DFT results

- CaMnC2O6 in R-3: mBJ mean electron effective mass 2.12 electron masses
- PbCl2 in P4_2/mnm: LDA calculated band gap 2.79 eV [measured: PbCl2 (orthorhombic, Pnma): band gap 4.88 eV (298 K)]
- In3GaAlSb5 in Cm, +3% biaxial strain in the (100) plane: PET-OMat-S+D3(BJ) (machine-learned potential) volume 33.7 Å³ per atom
- WCu in P4/nmm: PBEsol volume 13.9 Å³ per atom
- Nb2Co3Ag in R-3m: optB88-vdW density of states within about 0.2 eV of the Fermi level 1.748 states/eV per atom, spin polarisation near the Fermi level -20.47 %, largest spin moment on one atom 1.147 μB
- In2AlPSb2 in I-4m2: WC formation energy -0.12 eV per atom
- LaAgOS in P3m1, -1.6% biaxial strain in the (0001) plane: PBE strain normal to the (0001) plane 0.509 %
- MgY4ScOs2 in R-3m: PET-OMat-S (machine-learned potential) bulk modulus 78 GPa